Computed values

Q: What does r²SCAN give for an O atom (bonded to 3 Ga; 2.61 Å from the defect) at interstitial H (charge -1; as H on metal; nearest metals Ga at 1.6 Å, In at 2.0 Å, In at 3.3 Å, Ga at 3.4 Å and Ga at 3.5 Å) in a-InGaO (In:Ga = 1:5) (remark: not checked against measurements; a learned potential made the glass; usually not the lowest form at this charge; without the cell's charged background, about 0.2 eV higher per unit of positive charge; with the core hole its sign may differ)?
A: The initial-state O 1s binding-energy shift (relative to its element's mean in the defect-free film) is -0.17 eV and the initial-state O 1s binding-energy shift (relative to the same atom without the defect) is -0.05 eV.

Task: estimate the r²SCAN result for an O atom (bonded to 1 In, 1 Ga and 1 Zn; 3.33 Å from the defect) at an O vacancy with one H 2.7 Å away (charge -1; as H on metal; the missing O was bonded to 1 In and 2 Zn; the metals nearest to the vacant site are Zn at 1.2 Å, Zn at 1.8 Å, In at 2.3 Å, Ga at 2.9 Å and Ga at 2.9 Å) in amorphous InGaZnO4 (remark: not checked against measurements; a learned potential made the glass; metals trap two of the electrons, and in HSE06 such forms are almost never as stable as charge +1; without the cell's charged background, about 0.2 eV higher per unit of positive charge; with the core hole its sign may differ).
Answer: initial-state O 1s binding-energy shift (relative to its element's mean in the defect-free film) 0.13 eV and initial-state O 1s binding-energy shift (relative to the same atom without the defect) 0.10 eV